Task: estimate the r2SCAN result for the N_S–v_S pair in 2H-MoS2 (2H polytype, at the measured lattice, charge 0, Cs but nearly C3v symmetry).
Answer: ⟨d(N–Mo)⟩ over 3 Mo neighbors of the defect N 1.934 Å and net spin magnetic moment 1 Bohr magnetons